{"compound": "cobalt antimonate (10-10) surface", "space_group": "P-31m", "system": "9.0 Å film", "method": "hybrid DFT (HSE06)", "remark": "not the ground state", "CBM depth below vacuum [eV]": 5.53}
{"compound": "ordered Mg0.4Cd0.4Zn0.2S (010) surface", "space_group": "Cm", "system": "8.0 Å film", "method": "DFT (PBEsol)", "CBM depth below vacuum [eV]": 3.83}
{"compound": "MgCd2STe2 (11-20) surface", "space_group": "P3m1", "system": "11.0 Å film", "method": "SG4", "CBM depth below vacuum [eV]": 3.90}
{"compound": "Ca2PN3 (001) surface", "space_group": "Cmce", "system": "16.8 Å film", "method": "r2SCAN+D3(BJ)", "CBM depth below vacuum [eV]": 1.26}
{"compound": "RbLuO2 (11-20) surface", "space_group": "P63/mmc", "system": "8.5 Å film", "method": "BEEF-vdW", "CBM depth below vacuum [eV]": 1.78}
{"compound": "GaAl2PSb2", "space_group": "Imm2", "system": "(100) surface, 4.2 Å film", "method": "N12-SX", "CBM depth below vacuum [eV]": 3.31}
{"compound": "Pb4S2SeTe", "space_group": "R-3m", "system": "(10-10) surface, 3.7 Å film", "method": "DFT (PBEsol)", "CBM depth below vacuum [eV]": 3.90}
{"compound": "Cs2PdS2 (100) surface", "space_group": "Cmc21", "system": "7.4 Å film", "method": "hybrid DFT (HSE06)", "CBM depth below vacuum [eV]": 1.31}
{"compound": "Ag5F3Br2", "space_group": "C2/m", "system": "(100) surface, 5.1 Å film", "method": "hybrid DFT (HSE06)", "CBM depth below vacuum [eV]": 4.49}
{"compound": "1T-HfSe2", "space_group": "P-3m1", "system": "sheet, 2 layers", "method": "PBE0@PBE", "CBM depth below vacuum [eV]": 4.32}
{"compound": "Ba4SbBiO (100) surface", "space_group": "I4mm", "system": "5.2 Å film", "method": "DFT (PBEsol)", "CBM depth below vacuum [eV]": 1.55}
{"compound": "ScBiO3 (100) surface", "space_group": "Pnma", "system": "11.7 Å film", "method": "DFT-LDA", "CBM depth below vacuum [eV]": 3.67}
{"compound": "Cd2HgSeTe2 (010) surface", "space_group": "Cm", "system": "6.8 Å film", "method": "DFT (PBEsol)", "CBM depth below vacuum [eV]": 4.01}
{"compound": "Ca2MnI6", "space_group": "P-31m", "system": "2D form, 1 layer", "method": "BLYP+SOC", "CBM depth below vacuum [eV]": 3.94}
{"compound": "Ba2TlPCl2 (11-20) surface", "space_group": "P-6m2", "system": "8.9 Å film", "method": "DFT-LDA", "CBM depth below vacuum [eV]": 2.72}
{"compound": "YNiF5 (110) surface", "space_group": "C2/c", "system": "10.1 Å film", "method": "DFT (PBEsol)", "remark": "not the ground state", "CBM depth below vacuum [eV]": 6.21}